DFT results

## TiSn$_2$Te$_6$ (space group R$\bar{3}$), ordered, space group R3, 33% unlike pairs
PET-OMat-S (machine-learned potential) results
remark: doubtful: it includes the strain energy of another functional's geometry
total energy with respect to the R$\bar{3}$ configuration with 67% unlike-atom pairs: 8.993 meV atom⁻¹